{"compound": "sinoite (Si2N2O)", "system": "(V_Si–F_O) defect complex, in its lowest form at each charge", "method": "DD-r2SCAN", "remark": "the supercell may bias an open shell's anisotropy; not checked against measurements", "strain derivative of the defect formation energy, dE_f/dε, for biaxial tension in the (001) plane, q = -2, EF at the VBM [meV/%]": -198, "formation energy change per unit tensile strain under [100] uniaxial stress, q = -2, EF at the valence band maximum [meV/%]": -93}
{"compound": "amorphous InGaZnO4 generated with a cooling rate of 270 K/ps", "system": "In atom (with a share of the trapped electrons; neighbours O at 2.12, 2.13, 2.14 and 2.18 Å; nearest metal In at 3.08 Å; 1.67 Å from the defect) at an O vacancy (charge 0; the missing O was bonded to 2 In and 1 Ga; nearest metals In at 1.7 Å, In at 1.8 Å, Ga at 2.4 Å, Ga at 3.5 Å and In at 3.7 Å)", "method": "HSE06 on r2SCAN geometries", "remark": "such values missed their lab check, which had only other elements; a learned potential made the glass; includes a lasting rearrangement of the glass", "¹¹⁵In nuclear quadrupole coupling constant (C_Q) [MHz]": 138, "quadrupole asymmetry parameter η": 0.44}
{"compound": "the aqueous cleavage of the Ga-As bond of Ga(OH)2(H2O)-AsH2 (a cluster model of GaAs) by water", "system": "6 further explicit waters, in pure water, hydrolysis", "method": "ωB97M-V/SMD//B3LYP-D4", "remark": "this method missed its lab check; the change with temperature is unreliable; the metal has fewer neighbors than in many solids, so may react far more easily than its film; the metal may hold too few waters; ωB97M-V's barriers on metals are below measured ones", "ΔG‡ at 80 °C (maximum rise in G from the reactants or any prior minimum) [kJ mol⁻¹]": 84.5, "log10 of the pseudo-first-order Eyring rate constant per bond in s⁻¹ at 80 °C in pure water": 0.4, "ΔG‡ at 160 °C (maximum rise in G from the reactants or any prior minimum) [kJ mol⁻¹]": 102.1, "log10 of the pseudo-first-order Eyring rate constant per bond in s⁻¹ at 160 °C in pure water": 0.6}
{"compound": "La–Si co-doped polar o-phase Hf0.5Zr0.5O2 (Pca2_1) with La on 6.25% and Si on 3.12% of cation sites, compensated by vacancies on 1.56% of O sites", "system": "stress-free, one quasi-random Zr15Hf14La2SiO63 cell, uniform polarization reversal with oxygen crossing the cation planes, through Pbcm", "method": "DFT (r2SCAN)", "remark": "not checked against measurements; includes an atom's hop to another site", "energy barrier to polarisation reversal, ΔEb [meV per formula unit]": 151.2, "energy difference between the reversed and initial states at fixed dopant positions [meV per formula unit]": 23.5, "½ΔP on switching, c-axis component [μC cm⁻²]": 71.7}
{"compound": "gaseous IrBr3⁻", "system": "doublet, anion of: iridium tribromide", "method": "B2GP-PLYP-D3(BJ)//ωB97X-D3(BJ)", "remark": "a ground state's spin is unsure", "electronic energy difference E(quartet) − E(doublet) [eV]": 0.14}
{"compound": "hydrogenated amorphous silicon carbonitride (a-SiCN:H, 39 at.% H, Si36N22C28H54 cell)", "system": "one NO molecule, at one cell's bottleneck, centred 2.06 Å from the nearest atom of the undisturbed glass, closest contact N to H 2.21 Å", "method": "transition-state theory on r2SCAN+rVV10", "remark": "not checked against measurements; the glass is a bond-switching model; the search can miss sites where the gas takes an electron or reacts; the barrier is only a lower bound for its path; the top is approximate, as no saddle converged; uncertain by an order of magnitude or more; a real film may be far more permeable", "base-10 logarithm of the gas permeability of that cell in mol/(m·s·Pa) at 25 °C in the dilute limit": -14.4, "base-10 logarithm of the gas permeability of that cell in mol/(m·s·Pa) at 200 °C in the dilute limit": -14.5, "base-10 logarithm of the gas permeability of that cell in mol/(m·s·Pa) at 400 °C in the dilute limit": -14.5}
{"compound": "a free-standing (001) film of 6 cation layers cut from polar orthorhombic (Pca21) HfO2", "system": "polar axis c, in-plane lattice relaxed, with areas as cut, with 1 × (OH⁻ added on the positive face and H⁺ added on the negative face) per 26 Å² cell", "method": "r2SCAN on r2SCAN+rVV10 geometries", "remark": "not checked against measurements; rough, as the bare film leaves this phase", "ΔE per surface charge pair added by H2O uptake, vs. the bare slab (negative if favorable) [eV]": -0.095}
{"compound": "the reaction cyclo[C(CHCH)CHCHCHCH]* → cyclo[C(CCH)CHCHCHCH]* + H* on Al/Co-terminated CoAl(110)", "method": "harmonic transition-state theory on rev-vdW-DF2", "remark": "this method missed its lab check on barriers", "log10 of the forward rate constant in s⁻¹ at 200 °C": 6.9, "log10 of the forward rate constant in s⁻¹ at 300 °C": 8.0, "log10 of the forward rate constant in s⁻¹ at 400 °C": 8.8, "log10 of the reverse rate coefficient in s⁻¹ per surface site at 300 °C, for unit coverages of the reacting species": 3.5}
{"compound": "α-AlF3 (01-12) surface with one additional AlF3 unit on it", "system": "reaction Al* + 3 F* + 2 HBr(g) → AlFBr2(g) + 2 HF(g) at the added Al atom (originally bonded to 5 F), 1.92 nm² cell", "method": "RPBE//r2SCAN+rVV10", "remark": "r2SCAN+rVV10 missed its lab check on which materials etch", "net reaction energy per atom removed [eV]": 2.20}
{"compound": "C2H6* → C2H5* + H* on Hf/N-terminated HfN(100)", "method": "optB88-vdW//rev-vdW-DF2", "remark": "the same calculation in rev-vdW-DF2 missed its lab check; the program warned about an electronic state", "barrier height from the adsorbed reactant to the transition state [eV]": 1.28, "ETS relative to the gas-phase reactant [eV]": 0.92}
{"compound": "clean Rh(111) surface", "system": "surface Rh atom (bonded to 9 Rh, and to N of the adsorbate; 0.2 Å above the adsorbate-free surface's top heavy atom) beside intact adsorbed NMe3, coverage 1.01 per nm²", "method": "RPBE ΔSCF on r2SCAN+rVV10 geometries", "remark": "its lab check passed, but had no case like this", "Fermi-referenced Rh 3d5/2 XPS binding energy calibrated to a single measured peak [eV]": 307.07, "Rh 3d5/2 binding energy shift relative to the substrate peak [eV]": -0.15}
{"compound": "gaseous WO2Me2", "system": "name: dimethyldioxotungsten", "method": "binary-encounter-Bethe (BEB) theory on Hartree-Fock orbitals with an ωB97M-V threshold", "remark": "not checked against measurements; Hartree-Fock's electronic state may differ from DFT's", "total electron impact ionisation cross-section at 12 eV [Å²]": 0.0955, "total electron impact ionisation cross-section at 15 eV [Å²]": 0.703, "total electron impact ionisation cross-section at 20 eV [Å²]": 3.20, "total electron impact ionisation cross-section at 30 eV [Å²]": 7.18, "total electron impact ionisation cross-section at 50 eV [Å²]": 10.8, "total electron impact ionisation cross-section at 70 eV [Å²]": 11.8}
{"compound": "intermetallic IrAl", "space_group": "Pm-3m, cubic", "system": "bound F–vacancy pair, with the vacancy on the Ir site,, F next to 6 Al, including the vacancy's formation, F taken from F2 gas, removed Ir referred to the pure element", "method": "PBEsol on rescaled r2SCAN geometries", "remark": "not checked against measurements; the real crystal is probably full of vacancies, unlike this ideal one", "heat of solution without zero-point correction [eV]": -0.96, "dissolution energy with r2SCAN zero-point correction [eV]": -0.96}
{"compound": "the gas-phase dissociative ionization e⁻ + GeH2(thf) → GeH(thf)⁺ + H + 2 e⁻", "system": "thf: tetrahydrofuran", "method": "B2GP-PLYP-D3(BJ)//ωB97X-D3(BJ)", "remark": "not checked against measurements", "thermochemical threshold at 0 K [eV]": 8.67}
{"compound": "hydroxylated rutile SnO2(110), with 4.7 terminal OH and 4.7 bridging OH per nm², after replacing 7.0 OH per nm² by F", "system": "removal of one surface atom as SnF4(g), 1.29 nm² cell", "method": "RPBE//r2SCAN+rVV10", "remark": "not checked against measurements; an upper bound; sensitive to the slab's thickness", "energy of removal at the most favourable site found, using surface ligands where any are needed [eV]": 4.00}
{"compound": "cyclo[C(CHC)CH(O)CHCHCHCH]_ad + O_ad → cyclo[C(CHC)CH(O)CHCCHCH]_ad + OH_ad on the (10-11) surface of Ru", "method": "RPBE//rev-vdW-DF2", "remark": "not checked against measurements", "reaction energy for separately adsorbed reactants and products [eV]": 0.53}
{"compound": "alpha-CaF2", "system": "H hopping between interstitial positions, path: the lowest for long-range travel, charge -1", "method": "DFT (r2SCAN)", "remark": "not checked against measurements", "activation energy for migration [eV]": 0.59}
{"compound": "pair of neutral C and Ag atoms in vacuum", "system": "lowest electronic state found, relative to the separate atoms", "method": "scalar-relativistic LDA", "remark": "not checked against measurements", "interaction energy at a separation of 0.15 Å [eV]": 9278.4, "interaction energy at a separation of 0.2 Å [eV]": 5459.6, "interaction energy at a separation of 0.25 Å [eV]": 3430.2, "interaction energy at a separation of 0.3 Å [eV]": 2243.3, "interaction energy at a separation of 0.35 Å [eV]": 1527.1, "interaction energy at a separation of 0.4 Å [eV]": 1080.9}
{"compound": "gas-phase reaction AgCl → Ag + Cl", "method": "a collision-limit estimate on PBE0-D3(BJ)", "remark": "not checked against measurements", "upper bound on log10(k∞/s⁻¹) at 200 °C": -19.0, "upper bound on log10(k∞/s⁻¹) at 300 °C": -13.1, "upper bound on log10(k∞/s⁻¹) at 400 °C": -9.0}
{"compound": "gas-phase dissociation Me2S → CH3SCH2 + H", "system": "parent molecule: dimethyl sulfide", "method": "B2GP-PLYP-D3(BJ)//ωB97X-D3(BJ)", "remark": "not checked against measurements", "bond dissociation energy at 0 K [eV]": 3.88}
{"compound": "pair of neutral As and Pd atoms in vacuum", "system": "lowest electronic state found, the interaction energy over the bare nuclei's repulsion", "method": "scalar-relativistic r2SCAN", "remark": "not checked against measurements", "ratio of the interatomic potential to the unscreened nuclear Coulomb repulsion at 0.3 Å": 0.129, "ratio of the interatomic potential to the unscreened nuclear Coulomb repulsion at 0.35 Å": 0.100, "ratio of the interatomic potential to the unscreened nuclear Coulomb repulsion at 0.4 Å": 0.0804, "ratio of the interatomic potential to the unscreened nuclear Coulomb repulsion at 0.45 Å": 0.0651, "ratio of the interatomic potential to the unscreened nuclear Coulomb repulsion at 0.5 Å": 0.0514, "ratio of the interatomic potential to the unscreened nuclear Coulomb repulsion at 0.6 Å": 0.0331}
{"compound": "indium nitride InN", "space_group": "P63mc, hexagonal", "system": "interstitial sodium atom at an I₂-type stacking fault on (0001), charge +1", "method": "DFT (r2SCAN)", "Bader charge of Na at the lowest-energy site in the fault [e]": 0.78, "nearest-neighbour distance of Na at the lowest-energy site in the fault [angstrom]": 2.162, "Q_Bader(Na), far from the fault [e]": 0.80, "shortest interatomic distance to Na at a site far from the fault [angstrom]": 2.282}
{"compound": "amorphous carbon-doped silicon oxide (SiCOH) with a methyl/Si molar ratio of two thirds (represented by Si27C18O45H54)", "system": "reaction Si-CH3 + CH3OH → Si-OCH3 + CH4 of one molecule with one Si-CH3 bond, at one 1.83 Å bond picked for a low transition state, with the attacked Si bonded to 3 O and 1 C, and the leaving C to 3 H and 1 Si at angles of 111°, 111° and 111° to the bond, before the molecule comes", "method": "r2SCAN+rVV10", "remark": "the glass is a bond-switching model", "net atomic charge on the attacked Si (Bader) [e]": 3.15, "Bader charge q(C) of the leaving atom [e]": -0.69}
{"compound": "NH2 adsorbed on Mo(110) in the presence of 1.7 preadsorbed ethylbenzene molecules per nm²", "system": "1.75 nm² cell, PhEt: ethylbenzene", "method": "optB88-vdW//rev-vdW-DF2", "remark": "the same calculation in rev-vdW-DF2 missed its lab check on clean surfaces; the search may have missed a lower arrangement of the layer", "formation energy relative to NH3(g) and H2(g) [eV]": -1.15}
{"compound": "splitting of cyclo[CH(SiCl2)CHCHCHCH]* into cyclopentadienyl* and SiCl2* on C54-type TiSi2(111) with Si termination", "method": "harmonic transition-state theory on rev-vdW-DF2", "remark": "this method missed its lab check on barriers; the surface itself rearranges", "log10 of the reverse rate coefficient in s⁻¹ per surface site at 300 °C, for unit coverages of the reacting species": 9.0}
{"compound": "amorphous In-Zn oxide (In:Zn = 1:3)", "system": "O atom (bonded to 1 In and 3 Zn at 1.92 to 2.16 Å), defect-free, quenched sample 2", "method": "DFT (r2SCAN)", "remark": "such values missed their lab check; a learned potential made the glass", "NQCC C_Q for ¹⁷O [MHz]": -1.00, "quadrupole asymmetry parameter η": 0.81}
{"compound": "anatase TiO2", "space_group": "I41/amd", "system": "interstitial Si, in the lowest form on its migration path", "method": "DFT (r2SCAN)", "remark": "an unsure charge correction; not checked against measurements", "relaxation volume for q = +4, EF at the VBM [Å^3]": 14.2, "charge-state +4 relaxation volume, Fermi level pinned to the conduction band edge [Å^3]": 12.0}
{"compound": "the gas-phase dissociative ionization e⁻ + ScH3 → ScH2⁺ + H + 2 e⁻", "method": "ωB97M-V//ωB97X-D3(BJ)", "remark": "not checked against measurements; a ground state's spin is unsure", "thermochemical threshold at 0 K [eV]": 9.68}
{"compound": "amorphous SiO2 film surface with an areal OH density of 4.1/nm²", "system": "bis(dimethylamino)dimethylsilane adsorbed, 1.45 nm² cell", "method": "r2SCAN+rVV10", "remark": "not checked against measurements; one patch of a glass that a learned potential made; the slab has a lower form", "adsorption energy for molecular (undissociated) adsorption, negative if favourable [eV]": -1.30}
{"compound": "the transition state of the gas-phase ligand exchange TiF4 + SiH2Cl2 → TiClF3 + SiH2ClF", "system": "singlet path", "method": "ωB97X-D3(BJ)", "incipient Si–F bond distance [angstrom]": 1.79, "Mayer bond order of the developing silicon–fluorine bond": 0.62}
{"compound": "amorphous Al2O3 with 7.2 OH per nm²", "system": "reaction Mo(CO)6 → Mo(CO)5* + CO at a full inhibitor layer of benzenethiol (bound by PhSH + OH* → C6H5S* + H2O; 2.7 per nm²), 1.11 nm² cell, gas at 10 Pa", "method": "transition-state theory on r2SCAN+rVV10", "remark": "not checked against measurements; an unconfirmed saddle; one patch of a glass that a learned potential made; the slab has a lower form; with estimated vibrations", "log10 of the net rate per site in s⁻¹ at 150 °C, for this reaction in the absence of competing ones": -22.1, "log10 of the net rate per site in s⁻¹ at 250 °C, for this reaction in the absence of competing ones": -17.9, "log10 of the net rate per site in s⁻¹ at 350 °C, for this reaction in the absence of competing ones": -15.1}
{"compound": "gas-phase dissociative ionization e⁻ + RuCp(allyl)(CO) → Ru(allyl)(CO)⁺ + Cp + 2 e⁻", "method": "B2GP-PLYP-D3(BJ)//ωB97X-D3(BJ)", "remark": "not checked against measurements", "thermochemical threshold at 0 K [eV]": 11.65}